compound & case & functional & remark & quadrupole coupling C_Q of ¹⁷O [MHz] & field-gradient asymmetry η \\
\hline
amorphous InGaZnO4 of low density (5.24 g/cm³) & O atom (bonded to 1 Ga and 3 Zn at 1.88 to 2.14 Å), defect-free, quenched sample 8 & r2SCAN & such values missed their lab check; a learned potential made the glass & 2.07 & 0.64 \\